Computed values

## Gd2Te4SO14 (P-1)
r2SCAN meta-GGA results
G: 25.3 GPa
modulus of elasticity: 64.8 GPa
Poisson coefficient: 0.28
D_calc: 5.79 g cm⁻³
inverse volume compressibility: 46.9 GPa
AU: 1.6